Calculated properties

(101) tetragonal Sr4Zn surface (I4/m, #87), slab thickness = 7.5 Å; WC (remark: doubtful: it includes the strain energy of another functional's geometry); surface energy: 0.71 J/m2
ScZrIn (P63/mmc), (10-10) surface, 17.3 Å film; HSEsol+SOC (remark: doubtful: it includes the strain energy of another functional's geometry); surface energy: 1.51 J/m2
(110) tetragonal ordered Ba0.8Sr0.2Au surface (P4/mmm, #123), slab thickness = 11.0 Å; PBEsol; surface energy: 0.52 J/m2
(111) cubic selenium surface (Pm-3m, #221), slab thickness = 12.9 Å; vdW-DF3-opt1; surface energy: 0.55 J/m2 [experiment: Se (P3121): mean surface energy 0.291 J/m² (sessile drop)]